DFT results

We ran r²SCAN+rVV10 on polar orthorhombic ZrO2 (space group Pca2₁) ((101) film at -3% biaxial strain) and found that its mass density is 6.243 g/cc and its effective polar optical phonon frequency is 323 1/cm.
When the Σ17 (223) symmetric tilt GB about [1-10] in CsCl-type RuAl is calculated with RPBE (remark: not checked against measurements), the σ_GB (grain boundary energy) is 1.363 J/m2.